| Crystal | Case | Functional | Ionization potential (IP) [eV] |
|---|---|---|---|
| gallium telluride | free-standing 2D crystal, in-plane ε_xx = ε_yy = +2.4% | DFT (LDA) | 5.44 |
| Ag1 B1 P2 S6 | free-standing 2D crystal, in-plane ε_xx = ε_yy = +1.5% | DFT-PBEsol | 5.82 |